Calculated properties

compound & space group & theory & computed band gap [eV] & experiment \\
\hline
NbSBr & R3m & HSE & 1.1 & - \\
Ba2TiPoO6 & Pmmn & HSE06 with spin-orbit coupling & 3.0 & - \\
Sr3Sc2O5I2 & I4/mmm & HSE & 5.3 & - \\
RbCuHgTe2 & I-4m2 & HSEsol & 1.1 & - \\
Cs2AgIrCl6 & Fm-3m & HSE & 2.2 & - \\
orthorhombic YFeO3 & Pnma & r²SCAN+rVV10 & 1.6 & band gap 2.6 eV (n-type) \\
RbRa2Br5 & I4/mcm & HSE & 5.2 & - \\
FeOCl & Pca21 & r²SCAN+U & 2.5 & FeOCl (Pmmn): band gap 1.9 eV \\
diarsenic trioxide & Fdd2 & DD-r²SCANH with spin-orbit coupling & 5.7 & As2O3 (phase not stated): band gap 4.0 eV (approximate value) \\
cadmium metaniobate & C2/m & HSE & 4.8 & - \\
Pb2HgCrO6 & P2_1/m & r²SCAN & 2.0 & - \\
SrAgP & P6_3/mmc & HSE & 0.4 & - \\